Computed values

α-cristobalite SiO2(101) surface with 4.9 single silanol groups per nm², C atom (in a molecule with no bond to the surface; bonded to 3 F and C; one of 2 alike) of intact adsorbed hexafluoroacetylacetone (enol), adsorbed at an areal density of 0.61/nm²
functional: HSE06 ΔSCF on r2SCAN+rVV10 geometries
remark: its lab check passed, but had no case like this
C 1s core ionization energy (relative to the vacuum level of the surface with no adsorbate, calibrated using one experimental peak): 299.07 eV

hydroxylated monoclinic HfO2(-111), with 2.3 terminal OH and 2.3 bridging OH per nm², C atom (bonded to H and 2 N) of intact adsorbed imidazole, coverage 0.76 per nm²
functional: HSE06 ΔSCF on r2SCAN+rVV10 geometries
remark: its lab check passed, but had no case like this
C 1s core ionization energy (relative to the vacuum level of the surface with no adsorbate, calibrated using one experimental peak): 292.39 eV

pristine ruthenium (0001) substrate, C atom (in C4H11OSi; bonded to 3 H and C) of reacted SiMe3(OEt) (split into C4H11OSi (on Ru) and CH3 (on Ru)), adsorbed at an areal density of 0.99/nm²
functional: r2SCAN ΔSCF on r2SCAN+rVV10 geometries
remark: its lab check passed, but had no case like this; other products may be lower; the hole is probably overscreened in this small cell; a charge-transfer final state, so the main line may lie higher
C 1s BE (vs. E_F, one-point calibration to experiment): 284.88 eV

O-covered Mo(110) (0.50 ML, threefold sites, 2×1), C atom (bonded to O and Ru, and to 2 Mo of the surface) of intact adsorbed tricarbonyl(2,3-dimethylbutadiene)ruthenium, adsorbed at an areal density of 0.89/nm²
functional: PBEsol ΔSCF on r2SCAN+rVV10 geometries
remark: its lab check passed, but had no case like this; at best metastable, as a reacted form is lower
C 1s BE (vs. E_F, one-point calibration to experiment): 284.92 eV

amorphous Al2O3 bearing 7.2 OH groups per square nanometer, C atom (bonded to H and 2 N) of intact adsorbed imidazole, adsorbed at an areal density of 0.90/nm²
functional: HSE06 ΔSCF on r2SCAN+rVV10 geometries
remark: one small patch, and a learned potential made the glass; the surface is metastable, as it has a lower form
C 1s core ionization energy (relative to the vacuum level of the surface with no adsorbate, calibrated using one experimental peak): 292.63 eV